Computed values

gas-phase dissociation MoCl2(NCMe)2 → MoCl2(NCMe) + MeCN, NCMe: acetonitrile by r²SCAN-D4//ωB97X-D3(BJ) (remark: not checked against measurements) => bond dissociation energy at 0 K 0.54 eV
gas-phase reaction WF6 + B(OH)(OSiH3)2 → W(OB(OSiH3)2)F5 + HF, second reactant: a molecular model of boron's hydroxyl; surface modeled: silica by PBE0-D3(BJ)//ωB97X-D3(BJ) (remark: not checked against measurements) => reaction enthalpy at 298 K 7.5 kJ/mol
gaseous Se(OH)(OMe), name: hydroxo(methoxo)selenium by binary-encounter-Bethe (BEB) theory on Hartree-Fock orbitals with an ωB97M-V threshold (remark: not checked against measurements) => total electron-impact ionization cross section at 10 eV 0.221 Å², total electron-impact ionization cross section at 12 eV 0.632 Å², total electron-impact ionization cross section at 15 eV 1.43 Å², total electron-impact ionization cross section at 20 eV 3.25 Å², total electron-impact ionization cross section at 30 eV 6.22 Å², total electron-impact ionization cross section at 50 eV 8.86 Å²
bare Cu(111), reaction Ru(tmm)(CO)3 → Ru(tmm)(CO)2* + CO* (Ru(tmm)(CO)3 = tricarbonyl(trimethylenemethane)ruthenium) at a full inhibitor layer of ethanethiol (bound by EtSH → C2H5S* + ½ H2; 6.1 per nm²), 1.48 nm² cell, gas at 10 Pa by transition-state theory on optB88-vdW//r²SCAN+rVV10 (remark: not checked against measurements; a surface atom is drawn up, over an unknown barrier; no saddle was found; the product can fall back, so it assumes a further step that takes 1 s; the products lie above the transition state; with estimated vibrations) => log10 of the net rate per site in s⁻¹, ignoring competing reactions (150 °C) -26.4, log10 of the net rate per site in s⁻¹, ignoring competing reactions (250 °C) -23.9, log10 of the net rate per site in s⁻¹, ignoring competing reactions (350 °C) -22.1